First-principles data

r2SCAN+D3(BJ)-ATM run on KICl2 in P63/mmc (remark: without LO-TO splitting) finished: highest phonon wavenumber at q = 0 (without LO–TO splitting) = 284 cm-1
PET-MAD-S 1.6+D3(BJ) (machine-learned potential) run on orthorhombic NbO4Sb in #36 (remark: without LO-TO splitting) finished: highest phonon wavenumber at q = 0 (without LO–TO splitting) = 868 cm-1
MACE-MPA-0 (machine-learned potential) run on rhombohedral CsS2Sb in #160 (remark: without LO-TO splitting) finished: highest phonon wavenumber at q = 0 (without LO–TO splitting) = 222 cm-1
Stillinger-Weber (force field) run on Hg3S2Se in Imm2, on the lattice of Cd3S2Se (remark: without LO-TO splitting) finished: highest phonon wavenumber at q = 0 (without LO–TO splitting) = 349 cm-1
LDA run on trigonal In3PSb2 in #156 (remark: without LO-TO splitting) finished: highest phonon wavenumber at q = 0 (without LO–TO splitting) = 301 cm-1
PBEsol run on orthorhombic C3V4 in #65 (remark: without LO-TO splitting) finished: highest phonon wavenumber at q = 0 (without LO–TO splitting) = 769 cm-1
PBEsol run on In2PAs in C2/m (remark: without LO-TO splitting) finished: highest phonon wavenumber at q = 0 (without LO–TO splitting) = 439 cm-1
PBEsol run on monoclinic ordered Si0.5Ge0.5O2 in #13 (remark: without LO-TO splitting) finished: highest phonon wavenumber at q = 0 (without LO–TO splitting) = 845 cm-1